crystal  space group  theory  result
RhPt  Pm-3m  SCAN  density of states N(E) averaged over approximately E_F ± 0.2 eV 1.400 states/eV per atom; average Fermi velocity 4.067 10⁵ m/s
Au2SbSn  Pm  MACE-MPA-0 (machine-learned potential)  lowest zone-center optical phonon frequency (negative if imaginary) 32.18 cm⁻¹
Mg2In2S3Te2  P-3m1  rev-vdW-DF2  harmonic mean of the directional hole effective masses 0.250 mₑ; G_Hill 16.69 GPa; Hill Young's modulus E_H 42.69 GPa; C11 68.26 GPa; C12 28.86 GPa
NaSrRhF6  P312  r2SCAN  formation energy -2.91 eV/atom